Simulation summary

Within r²SCAN, the lanthanum arsenide LaAs2 (Cmmm) is found to have a near-Fermi-level density of states (DOS, window half-width ≈ 0.2 eV) of 0.311 states/eV per atom.
the barium indium bismuth antimonide Ba6InBiSb (P-6) was studied in r²SCAN, where its near-Fermi-level density of states (DOS, window half-width ≈ 0.2 eV) equals 0.906 states/eV per atom.
the calcium manganese bismuth oxide Ca2MnBiO6 (C2/m) (-2.4% strain along [010], no Poisson relaxation) was studied in GGA-PBEsol, where its near-Fermi-level density of states (DOS, window half-width ≈ 0.2 eV) equals 0.295 states/eV per atom, its spin polarization near EF equals 30.15 %, its largest on-site spin moment equals 2.605 μB, its E(ε) − E(0) equals 5.667 meV per atom and its tension-positive uniaxial stress equals -5.899 GPa.
Zr4PbC2Se (P-6m2) was studied in HSE, where its near-Fermi-level density of states (DOS, window half-width ≈ 0.2 eV) equals 0.316 states/eV per atom.